Computed values

crystal; symmetry; theory; result
Ca₃Ag₄Ge₄; Immm, no. 71; r²SCAN; "plasma frequency 3.74 eV; root-mean-square Fermi velocity 5.04 ×10⁵ m/s; ρλ 19.1 ×10⁻¹⁶ Ω m²; minimum plasma frequency 3.26 eV; max. plasma freq. 4.35 eV; ρλ along the most favorable axis 14.7 ×10⁻¹⁶ Ω m²"
LaTh₃As₄; Cmmm, no. 65; r²SCAN+rVV10; "plasma frequency 4.54 eV; root-mean-square Fermi velocity 6.56 ×10⁵ m/s; ρλ 16.2 ×10⁻¹⁶ Ω m²; minimum plasma frequency 4.49 eV; max. plasma freq. 4.62 eV; ρλ along the most favorable axis 15.7 ×10⁻¹⁶ Ω m²"
Sr₃Ag₂As₄; C2/m, no. 12; r²SCAN+rVV10; "plasma frequency 1.69 eV; root-mean-square Fermi velocity 4.81 ×10⁵ m/s; ρλ 96.7 ×10⁻¹⁶ Ω m²; minimum plasma frequency 0.49 eV; max. plasma freq. 2.56 eV; ρλ along the most favorable axis 48.9 ×10⁻¹⁶ Ω m²"
Y2Rh3Ge5; Ibam; r²SCAN; "plasma frequency 2.68 eV; root-mean-square Fermi velocity 3.28 ×10⁵ m/s; ρλ 25.1 ×10⁻¹⁶ Ω m²; minimum plasma frequency 2.38 eV; max. plasma freq. 2.90 eV; ρλ along the most favorable axis 22.0 ×10⁻¹⁶ Ω m²"
BaZr₄Te₈; R3̄m, no. 166; r²SCAN+rVV10; "plasma frequency 2.58 eV; root-mean-square Fermi velocity 4.89 ×10⁵ m/s; ρλ 37.1 ×10⁻¹⁶ Ω m²; minimum plasma frequency 0.64 eV; max. plasma freq. 3.12 eV; ρλ along the most favorable axis 25.3 ×10⁻¹⁶ Ω m²"
La₂TaNbN₅; Cmc2₁, no. 36; r²SCAN; "plasma frequency 1.88 eV; root-mean-square Fermi velocity 2.50 ×10⁵ m/s; ρλ 38.1 ×10⁻¹⁶ Ω m²; minimum plasma frequency 1.45 eV; max. plasma freq. 2.30 eV; ρλ along the most favorable axis 23.5 ×10⁻¹⁶ Ω m²"
Y₂Cr₂Ge₂C; C2/m, no. 12; r²SCAN; "plasma frequency 1.75 eV; root-mean-square Fermi velocity 2.61 ×10⁵ m/s; ρλ 44.4 ×10⁻¹⁶ Ω m²; minimum plasma frequency 1.30 eV; max. plasma freq. 2.02 eV; ρλ along the most favorable axis 33.8 ×10⁻¹⁶ Ω m²"
Y5Ni6In11; Cmmm; r²SCAN; "plasma frequency 2.41 eV; root-mean-square Fermi velocity 3.24 ×10⁵ m/s; ρλ 30.3 ×10⁻¹⁶ Ω m²; minimum plasma frequency 1.52 eV; max. plasma freq. 3.29 eV; ρλ along the most favorable axis 17.9 ×10⁻¹⁶ Ω m²"
Ni2B; C2/m; r²SCAN; "plasma frequency 4.62 eV; root-mean-square Fermi velocity 4.08 ×10⁵ m/s; ρλ 9.80 ×10⁻¹⁶ Ω m²; minimum plasma frequency 3.23 eV; max. plasma freq. 5.31 eV; ρλ along the most favorable axis 7.46 ×10⁻¹⁶ Ω m²"
Ca₃AgAu₂; P4/mmm, no. 123; r²SCAN; "plasma frequency 6.12 eV; root-mean-square Fermi velocity 7.01 ×10⁵ m/s; ρλ 10.2 ×10⁻¹⁶ Ω m²; minimum plasma frequency 6.11 eV; max. plasma freq. 6.12 eV; ρλ along the most favorable axis 10.1 ×10⁻¹⁶ Ω m²"
HfGeTe; P4/nmm; r²SCAN; "plasma frequency 3.65 eV; root-mean-square Fermi velocity 7.82 ×10⁵ m/s; ρλ 31.0 ×10⁻¹⁶ Ω m²; minimum plasma frequency 0.99 eV; max. plasma freq. 4.42 eV; ρλ along the most favorable axis 21.5 ×10⁻¹⁶ Ω m²"
Ni₃Zn; I4/mmm, no. 139; r²SCAN; "plasma frequency 5.57 eV; root-mean-square Fermi velocity 4.19 ×10⁵ m/s; ρλ 9.64 ×10⁻¹⁶ Ω m²; minimum plasma frequency 5.27 eV; max. plasma freq. 6.11 eV; ρλ along the most favorable axis 9.59 ×10⁻¹⁶ Ω m²"
Ru₂TiGa; P4/mmm, no. 123; r²SCAN; "plasma frequency 4.94 eV; root-mean-square Fermi velocity 4.63 ×10⁵ m/s; ρλ 10.3 ×10⁻¹⁶ Ω m²; minimum plasma frequency 4.38 eV; max. plasma freq. 5.89 eV; ρλ along the most favorable axis 7.88 ×10⁻¹⁶ Ω m²"
La₃RhIn₃Ge₂; P6̄2m, no. 189; r²SCAN; "plasma frequency 2.36 eV; root-mean-square Fermi velocity 3.99 ×10⁵ m/s; ρλ 38.0 ×10⁻¹⁶ Ω m²; minimum plasma frequency 2.03 eV; max. plasma freq. 2.90 eV; ρλ along the most favorable axis 23.2 ×10⁻¹⁶ Ω m²"
CaCu2Ge; P63/mmc; r²SCAN; "plasma frequency 5.10 eV; root-mean-square Fermi velocity 7.66 ×10⁵ m/s; ρλ 15.5 ×10⁻¹⁶ Ω m²; minimum plasma frequency 3.12 eV; max. plasma freq. 5.84 eV; ρλ along the most favorable axis 12.4 ×10⁻¹⁶ Ω m²"
Ni₃Pd; I4/mmm, no. 139; r²SCAN; "plasma frequency 6.93 eV; root-mean-square Fermi velocity 4.20 ×10⁵ m/s; ρλ 5.49 ×10⁻¹⁶ Ω m²; transport spin polarisation 22 %"
ZrNiRh2; P4/mmm; r²SCAN; "plasma frequency 4.98 eV; root-mean-square Fermi velocity 4.50 ×10⁵ m/s; ρλ 9.77 ×10⁻¹⁶ Ω m²; minimum plasma frequency 4.73 eV; max. plasma freq. 5.10 eV; ρλ along the most favorable axis 9.08 ×10⁻¹⁶ Ω m²"
CuAuZn3; P21/m; r²SCAN; "plasma frequency 7.03 eV; root-mean-square Fermi velocity 10.9 ×10⁵ m/s; ρλ 11.3 ×10⁻¹⁶ Ω m²; minimum plasma frequency 6.61 eV; max. plasma freq. 7.31 eV; ρλ along the most favorable axis 10.4 ×10⁻¹⁶ Ω m²"
YSc₃; Imm2, no. 44; r²SCAN; "plasma frequency 2.67 eV; root-mean-square Fermi velocity 2.97 ×10⁵ m/s; ρλ 21.4 ×10⁻¹⁶ Ω m²; minimum plasma frequency 2.33 eV; max. plasma freq. 3.09 eV; ρλ along the most favorable axis 16.2 ×10⁻¹⁶ Ω m²"
Mg₄NiZn; I4/mcm, no. 140; r²SCAN; "plasma frequency 6.09 eV; root-mean-square Fermi velocity 8.56 ×10⁵ m/s; ρλ 12.0 ×10⁻¹⁶ Ω m²; minimum plasma frequency 5.38 eV; max. plasma freq. 6.41 eV; ρλ along the most favorable axis 11.1 ×10⁻¹⁶ Ω m²"
FeCo₂Pt₆; Fmmm, no. 69; r²SCAN; "plasma frequency 6.39 eV; root-mean-square Fermi velocity 7.09 ×10⁵ m/s; ρλ 9.54 ×10⁻¹⁶ Ω m²; minimum plasma frequency 5.19 eV; max. plasma freq. 6.93 eV; ρλ along the most favorable axis 7.82 ×10⁻¹⁶ Ω m²"
Ba8Pd2Pt3; C2/m; r²SCAN; "plasma frequency 1.65 eV; root-mean-square Fermi velocity 3.22 ×10⁵ m/s; ρλ 62.2 ×10⁻¹⁶ Ω m²; minimum plasma frequency 1.50 eV; max. plasma freq. 1.89 eV; ρλ along the most favorable axis 45.5 ×10⁻¹⁶ Ω m²"
MgV₂Pt₉; P4/mmm, no. 123; r²SCAN; "plasma frequency 3.84 eV; root-mean-square Fermi velocity 3.43 ×10⁵ m/s; ρλ 12.7 ×10⁻¹⁶ Ω m²; minimum plasma frequency 2.61 eV; max. plasma freq. 4.32 eV; ρλ along the most favorable axis 10.3 ×10⁻¹⁶ Ω m²"
FeAuZn6; P4/mmm; r²SCAN; "plasma frequency 4.87 eV; root-mean-square Fermi velocity 5.74 ×10⁵ m/s; ρλ 13.9 ×10⁻¹⁶ Ω m²; minimum plasma frequency 3.10 eV; max. plasma freq. 5.55 eV; ρλ along the most favorable axis 11.5 ×10⁻¹⁶ Ω m²"